Compound, Space group, Theory, Heat of formation [eV atom⁻¹]
Cs3Sb2ScTe6, C2/m, r2SCAN+rVV10, -0.91
CCo2GaSc, Cmcm, r²SCAN, -0.29